DFT results

According to r2SCAN+rVV10, Br2Lu [P-3m1] has a total magnetic moment per atom of 0.0 μB/atom.
At the r2SCAN level, AsKMg [P4/nmm] shows an enthalpy of formation of -0.9 eV/atom.